Simulation summary

| formula | space group | functional | ρ_calc [g/cm³] | energy above the convex hull of competing phases [meV per atom] | energy of cohesion [eV/atom] |
|---|---|---|---|---|---|
| triclinic Na4TeO5 | P-1 | r2SCAN | 4.10 | -80 | 3.78 |